First-principles data

With optB88-vdW, we obtain for Ti₆MoSn in Pm3̄, #200 a mean density of states in a window of roughly ±0.2 eV centred on EF of 1.889 states/eV per atom. Calculations on W₄Si₃Ge₅ in Imm2, #44 (at 15 GPa) with DFT-r2SCAN yield a mean density of states in a window of roughly ±0.4 eV centred on EF of 0.147 states/eV per atom.